{"formula": "hydroxylated w-ZnO(0001) with a bridging OH coverage of 5.6 nm⁻²", "case": "surface Zn atom (bonded to 4 O; 1.3 Å below the adsorbate-free surface's top heavy atom; Zn-O 1.95 to 2.03 Å) beside the adsorbed product of the step OH* + AcOH → OAc* + H2O, coverage 0.92 per nm²", "xc": "r²SCAN ΔSCF on r²SCAN+rVV10 geometries", "remark": "the slab has an unscreened polarization field; the slab's own field lowers the top's lines by roughly 0.2 eV against the substrate's; the product may have lower forms", "Zn 2p3/2 binding energy shift relative to the substrate peak [eV]": 0.27, "initial-state Zn 2p3/2 chemical shift referenced to the substrate signal [eV]": 0.08}